Calculations on K2Cd2OSe2 [C2/m] (+1.5% biaxial strain in the (010) plane) with SevenNet-0 (machine-learned potential) yield a V/N of 27.4 Å³/atom.
Calculations on cobalt vanadium sulfide (CoV2S6) [C2/m, No. 12] with rVV10 yield a V/N of 17.8 Å³/atom.
Calculations on intermetallic Pd2CuSn [I4/mmm, No. 139] (biaxially strained by -1.5% in the (010) plane) with GGA-PBEsol yield a V/N of 14.9 Å³/atom.
Calculations on Ga2SSe [Cm, No. 8] with rev-vdW-DF2 yield a V/N of 23.0 Å³/atom.
With r2SCAN+D3(BJ), we obtain for zirconium selenide (ZrSe2) [R-3m, No. 166] a V/N of 25.9 Å³/atom.
With r²SCAN, we obtain for magnesium mercury selenide (MgHg3Se4) [I-42m, No. 121] a V/N of 28.7 Å³/atom.
With GGA-PBEsol, we obtain for cesium tin zinc telluride (Cs2SnZn2Te4) [C2/m, No. 12] a V/N of 34.6 Å³/atom.
Calculations on Ge3Si6Sn [R3m, No. 160] (biaxially strained by +2.4% in the (0001) plane) with GGA-PBEsol yield a V/N of 22.9 Å³/atom.